Calculated properties

Li on Ga's site next to Sn on Ga's site in wurtzite GaN [P63mc] (charge -1, Cs symmetry) was studied in PBEsol at r²SCAN's lattice, where its mean distance from Li to 4 N neighbours (for the defect's Li) equals 2.017 Å.